Calculated properties

Within DFT-PBEsol, TiO₂ (rutile) ((100) film at -2% biaxial strain, space group Pnnm) (remark: not checked against measurements) is found to have an energy of the strained cell relative to the stress-free cell of 24.2 meV per formula unit and an avg. in-plane stress (tensile +, compressive −) of -6.3 GPa.